Crystal, Symmetry, System, Functional, Remark, A_iso(²⁹Si) [MHz], Anisotropic part b of the silicon-29 hyperfine interaction (where A∥ = a + 2b) [MHz]
elemental silicon (Si), -, "Nb at an interstitial site, charge +1, spin 1, about C3v symmetry, nucleus: Si with 4 Si at 2.35 to 2.36 Å, 4.52 Å from the atom with the most spin, mean of 3 alike", PBEsol on HSE06 geometries, sensitive to the k-mesh; the isotropic part lacks core polarization, 1.97, 0.20
β-trisilicon tetranitride, -, "Si-site Au, charge +1, spin 1, about C1 symmetry, nucleus: Si with 4 N at 1.70 to 1.76 Å, 1.76 Å from the atom with the most spin", PBEsol on HSE06 geometries, the isotropic part lacks core polarization, 2.83, -0.23
4H-carborundum, -, "C-site F adjacent to a C vacancy, 4H polytype, charge +2, spin 1/2, on the quasi-cubic site of C and the quasi-cubic site of C, about C1 symmetry, nucleus: Si with 2 C at 2.01 to 2.04 Å and 3 Si at 2.35 to 2.65 Å, 2.65 Å from the atom with the most spin", HSE06 hybrid DFT, the isotropic part lacks core polarization, 91.7, -9.33
quartz (silicon(IV) oxide), P3₂21, "Si-site C adjacent to Cu at an interstitial site, charge 0, spin 1/2, about C2 symmetry, nucleus: Si with 4 O at 1.58 to 1.63 Å, 3.09 Å from the atom with the most spin, mean of 2 alike", DD-PBE0 on HSE06 geometries, the isotropic part lacks core polarization, -0.01, -0.75